| compound | space group | method | volume [Å³ per atom] |
|---|---|---|---|
| Ca₃Nb₃Ir₆Al₂Zn | F222 | GGA-PBEsol | 18.9 |
| HfGe | Fm3̄m | HSE06 hybrid DFT | 19.7 |